Computed values

r2SCAN+rVV10 gives the (10-3) surface of SbAs3Te6 (space group P21/m) (ending in Te over AsTe, Sb, half a plane of Te and 2 Te and, on the other side, ending in half a plane of Te over Te, Te and As) an average surface formation energy of 0.21 J m⁻² and a mean direction-averaged surface stress (tensile positive) of 0.1 N/m.
r2SCAN meta-GGA gives the (001) surface of KNd2CuS4 (space group Cmcm) (ending in S over Nd and, on the other side, ending in KCuS over S) an average surface formation energy of 0.51 J m⁻², an occupied surface-state energy relative to the VBM of 0.29 eV and a mean direction-averaged surface stress (tensile positive) of -0.1 N/m.
r2SCAN+rVV10 gives anti-Th3P4-type Pr₄Bi₃ (211) (a half-occupied layer of Pr termination above Pr and Bi) an average surface formation energy of 1.00 J m⁻² and a mean direction-averaged surface stress (tensile positive) of 0.4 N/m.
r2SCAN meta-GGA gives the (011) surface of SrGa2S4 (space group Fddd) (ending in S over 3 S) an average surface formation energy of 0.48 J m⁻², an occupied surface-state energy relative to the VBM of 0.59 eV and a mean direction-averaged surface stress (tensile positive) of 0.7 N/m.
r2SCAN meta-GGA predicts that the (10-11) facet of gadolinium yttrium oxide (Gd₃YO₆) (space group R-3) (a half-occupied layer of Gd termination above O and O) has an average surface formation energy of 1.39 J m⁻², an occupied surface-state energy relative to the VBM of 0.76 eV, a depth of empty surface states below the conduction band minimum of 0.99 eV and a mean direction-averaged surface stress (tensile positive) of 0.6 N/m.
r2SCAN meta-GGA gives Ca₃Ga₃Ge₃O₁₄ (10-11) (space group P321) (2 O termination above Ga and, on the other side, Ca termination above O) an average surface formation energy of 0.90 J m⁻² and a mean direction-averaged surface stress (tensile positive) of 0.8 N/m.
r2SCAN meta-GGA predicts that strontium copper tungstate (001) (space group I4/m) (O termination above 2 Sr and, on the other side, CuWO₄ termination above O) has an average surface formation energy of 1.21 J m⁻², an occupied surface-state energy relative to the VBM of 0.63 eV and a mean direction-averaged surface stress (tensile positive) of 1.4 N/m.
r2SCAN meta-GGA predicts that the (100) facet of calcium lanthanum aluminum oxide (CaLaAl₃O₇) (space group Cmm2) (a half-occupied layer of O termination above AlO and, on the other side, a half-occupied layer of O termination above La₂Al₂O₄) has an average surface formation energy of 1.68 J m⁻², an occupied surface-state energy relative to the VBM of 1.38 eV, a depth of empty surface states below the conduction band minimum of 0.58 eV and a mean direction-averaged surface stress (tensile positive) of 0.5 N/m.
r2SCAN meta-GGA predicts that magnesium indium sulfide (100) (space group Fd-3m) (a half-occupied layer of Mg termination above In₂S₄) has an average surface formation energy of 0.48 J m⁻², an occupied surface-state energy relative to the VBM of 0.37 eV and a mean direction-averaged surface stress (tensile positive) of 0.8 N/m.
r2SCAN meta-GGA predicts that the (101) surface of Fe3Co4Si (space group I4/mmm) (ending in Co over Si and, on the other side, ending in Fe over Co, Fe, Co and Fe) has an average surface formation energy of 2.75 J m⁻² and a mean direction-averaged surface stress (tensile positive) of 2.4 N/m.
r2SCAN meta-GGA predicts that the (0001) facet of Rh-Pd-In compound Rh₃PdIn₄ (space group R-3m) (Pd termination above In and, on the other side, In termination above Rh and In) has an average surface formation energy of 1.18 J m⁻² and a mean direction-averaged surface stress (tensile positive) of 2.5 N/m.
r2SCAN meta-GGA predicts that MAX-phase Ta₂GaC (10-10) (2 C termination above Ta₂Ga and, on the other side, Ta₂Ga termination above Ta₂Ga) has an average surface formation energy of 2.78 J m⁻² and a mean direction-averaged surface stress (tensile positive) of 1.5 N/m.
r2SCAN meta-GGA predicts that the (101) surface of Ti5Mn3 (space group P4/mmm) (ending in Mn over Mn and Ti and, on the other side, ending in Mn over Ti) has an average surface formation energy of 1.80 J m⁻² and a mean direction-averaged surface stress (tensile positive) of 1.8 N/m.
r2SCAN meta-GGA predicts that the (001) facet of niobium vanadium sulfide (NbV₂S) (space group Cmcm) (NbS termination above V and, on the other side, V termination above V) has an average surface formation energy of 2.24 J m⁻² and a mean direction-averaged surface stress (tensile positive) of 2.6 N/m.
r2SCAN meta-GGA gives the (211) facet of calcium cobalt phosphide (Ca₃Co₄P₄) (space group I-43m) (Ca (out of CaCoP) termination above P and, on the other side, CoP (out of CaCoP) termination above 2 Co) an average surface formation energy of 1.36 J m⁻² and a mean direction-averaged surface stress (tensile positive) of 1.0 N/m.
r2SCAN meta-GGA gives the (10-11) facet of Ce-Mg-Tl compound CeMgTl (space group P-62m) (Mg termination above Ce and, on the other side, Ce termination above Mg) an average surface formation energy of 1.03 J m⁻² and a mean direction-averaged surface stress (tensile positive) of 0.5 N/m.
r2SCAN meta-GGA predicts that the (100) surface of Fe7Co (space group Im-3m) (ending in Fe3Co over 4 Fe and, on the other side, ending in 4 Fe over Fe3Co) has an average surface formation energy of 2.54 J m⁻² and a mean direction-averaged surface stress (tensile positive) of 2.3 N/m.
r2SCAN meta-GGA gives the (0001) surface of YMgAl (space group P-62m) (ending in Y3Al over Mg3Al2 and, on the other side, ending in Mg3Al2 over Y3Al) an average surface formation energy of 1.37 J m⁻² and a mean direction-averaged surface stress (tensile positive) of 0.2 N/m.
r2SCAN meta-GGA gives the (001) facet of iron chromium telluride (FeCr₂Te₄) (space group C2/m) (Te termination above Fe and, on the other side, Cr termination above Te) an average surface formation energy of 0.69 J m⁻² and a mean direction-averaged surface stress (tensile positive) of 0.9 N/m.
r2SCAN meta-GGA predicts that the (101) facet of Ca-Pt-Al compound CaPt₂Al₂ (space group I4/mmm) (Al termination above Pt and, on the other side, Ca termination above Al) has an average surface formation energy of 1.35 J m⁻² and a mean direction-averaged surface stress (tensile positive) of 0.8 N/m.
r2SCAN meta-GGA predicts that the (33-1) facet of gallium aluminum arsenide (GaAl₂As₃) (space group Cc) (GaAl₂As₃ termination above GaAl₂As₃) has an average surface formation energy of 0.81 J m⁻², a depth of empty surface states below the conduction band minimum of 0.52 eV and a mean direction-averaged surface stress (tensile positive) of 0.6 N/m.
r2SCAN meta-GGA predicts that PZT 20/80 (150) (space group Cmm2) (Pb₅O₅ termination above ZrTi₄O₁₀ and, on the other side, ZrTi₄O₁₀ termination above Pb₅O₅) has an average surface formation energy of 0.86 J m⁻² and a mean direction-averaged surface stress (tensile positive) of 1.7 N/m.
r2SCAN meta-GGA gives the (01-12) facet of Rh-Zn-In compound Rh₃ZnIn₃ (space group R-3m) (RhZnIn termination above Rh₂In₂ and, on the other side, Rh₂In₂ termination above RhZnIn) an average surface formation energy of 1.32 J m⁻² and a mean direction-averaged surface stress (tensile positive) of 2.0 N/m.
r2SCAN+U predicts that the (021) facet of strontium nickel ruthenium oxide (SrNiRuO₆) (space group C2) (2 O termination above Ru and, on the other side, O termination above O and Ni) has an average surface formation energy of 0.74 J m⁻² and a mean direction-averaged surface stress (tensile positive) of 0.2 N/m.
r2SCAN meta-GGA gives the (010) surface of Hf3Mn2Ga6 (space group Pmmn) (ending in HfGa4 over Ga and, on the other side, ending in Ga over Hf) an average surface formation energy of 1.61 J m⁻² and a mean direction-averaged surface stress (tensile positive) of 2.1 N/m.
r2SCAN meta-GGA gives cubic silicon diphosphide (110) (a half-occupied layer of P termination above P and, on the other side, a half-occupied layer of P termination above Si₂P₂) an average surface formation energy of 0.99 J m⁻² and a mean direction-averaged surface stress (tensile positive) of 1.5 N/m.
r2SCAN meta-GGA predicts that the (110) facet of Zr-Ga compound Zr₂Ga (space group I4/mcm) (Zr termination above 2 Ga and, on the other side, 2 Zr termination above Zr) has an average surface formation energy of 2.00 J m⁻² and a mean direction-averaged surface stress (tensile positive) of 1.5 N/m.
r2SCAN meta-GGA predicts that TaMo₃B₂C₂ (100) (space group Amm2) (TaMoBC termination above Mo₂BC and, on the other side, Mo₂BC termination above TaMoBC) has an average surface formation energy of 3.39 J m⁻² and a mean direction-averaged surface stress (tensile positive) of 1.7 N/m.
r2SCAN meta-GGA predicts that barium magnesium niobate (10-10) (space group P-3m1) (a half-occupied layer of BaMgO termination above 2 O) has an average surface formation energy of 1.21 J m⁻², an occupied surface-state energy relative to the VBM of 0.11 eV and a mean direction-averaged surface stress (tensile positive) of -0.2 N/m.
r2SCAN meta-GGA gives the (001) surface of ScZrAl2 (space group P4/mmm) (ending in Al over Zr and, on the other side, ending in Sc over Al) an average surface formation energy of 1.79 J m⁻² and a mean direction-averaged surface stress (tensile positive) of -0.1 N/m.
r2SCAN meta-GGA predicts that Ag₂HgGeS₄ (101) (space group I-42m) (a half-occupied layer of Hg termination above S) has an average surface formation energy of 0.31 J m⁻² and a mean direction-averaged surface stress (tensile positive) of -0.1 N/m.
r2SCAN meta-GGA gives the (001) facet of hafnium platinum indium antimonide (Hf₂Pt₂InSb) (space group I-42d) (2 Pt termination above Hf₂InSb and, on the other side, Hf₂InSb termination above 2 Pt) an average surface formation energy of 2.07 J m⁻² and a mean direction-averaged surface stress (tensile positive) of 1.5 N/m.